Simulation summary

| Formula | Space group | System | Theory | Remark | Result |
|---|---|---|---|---|---|
| TlPd5Mg2 | Pbam | - | DFT (r2SCAN) | - | bulk modulus K 128 GPa |
| Sr3Ge2B6O16 | P-1 | - | r²SCAN+U, at the ground state's structure | - | estimated E_CBM − E_5d for Eu²⁺ 0.40 eV |
| Cr2Nb2C3 | R-3m | (10-17) surface plane | DFT (r2SCAN) | on (10−17), with the saddle 0.17 eV below the gas | r2SCAN activation energy for H2O dissociation from the gas phase 0.00 eV |
| GaNi3Nd4 | Pmm2 | - | DFT (r2SCAN) | - | bulk modulus K 63 GPa |
| CaPbSnO3 | Pnma | no spin | DFT (r2SCAN) | - | heat of formation -1.89 eV atom⁻¹ |
| ZrGa2Al2C4 | P-3m1 | - | DFT (r2SCAN) | - | density 5.05 g/cm^3; energy relative to competing phases 207 meV/atom; cohesive energy Ec 5.57 eV atom⁻¹; electronic density of states at the Fermi level N(EF) 0.10 per eV per atom |
| Sr2CaWO6 | P21/c | - | hybrid DFT (HSE06) | - | n-type Fermi surface complexity factor Nv*K* from HSE06 1.1; minimum eigenvalue of the electron effective mass tensor at the HSE06 level 0.93 mₑ; largest principal electron effective mass (HSE06) 1.63 mₑ; minimum same-k energy spacing from the lowest conduction band to the next near the conduction band minimum in HSE06 0.05 eV; assured Nv*K* for electrons (HSE06) 1; assured electron density-of-states effective mass (HSE06) 1.11 mₑ |
| G-phase Ni16Mg6Si7 | - | - | r²SCAN+rVV10 | - | modulus of rigidity 87 GPa; Young's modulus of elasticity 223 GPa |
| Cd3MgS4 | P-43m | Na dopant on a Mg site (Na_Mg) | r²SCAN+rVV10, against HSE06's band edges | - | acceptor level position above Ev 0.62 eV; depth of the deepest CTL from the closest band edge 0.62 eV; peak emission energy Eem of the defect 1.62 eV; classical capture barrier 1.44 eV |
| ZnNaP | P4/nmm | - | derived from HSE06, and from the study of doping limits (r²SCAN, against HSE06's band edges) | - | separation of the n-type and p-type Fermi-level pinning energies 1.86 eV |
| Na2SiN2 | Ibam | neutral N vacancy (V_N) | DFT (r2SCAN) | - | change in total supercell magnetisation on introducing a vacancy 1 μ_B |
| Y2CaGe4O12 | P4/nbm | (201) surface plane | DFT (r2SCAN) | - | specific surface energy 1.27 J m-2 |